formula & symmetry & case & theory & lowest optical phonon at the zone centre (negative if imaginary) [cm⁻¹] \\
\hline
W₂HfSnTe₈ & No. 12 & - & PET-MAD-S 1.6 (machine-learned potential) & -136.2 \\
hexagonal gallium mononitride & - & uniaxial [1$\bar{1}$00] strain of -1% & PET-OMat-S (machine-learned potential) & 143.2 \\
manganese tin oxide MnSnO$_{4}$ & Cmmm & - & LDA+U & -45.57 \\
AlB2-type YB2 & P6/mmm & -3% uniaxial strain along [11-20] & DFT-r2SCAN & 350.0 \\